Simulation summary

## InGaZnO$_{4}$ (amorphous, low density, 5.53 g/cm³), In atom (bonded to 6 O at 2.09 to 2.41 Å), sample 2, generated by quenching, no defect introduced
HSE06 on r2SCAN geometries results
remark: such values missed their lab check, which had only other elements; a learned potential made the glass
¹¹⁵In quadrupolar coupling constant C_Q: 54 MHz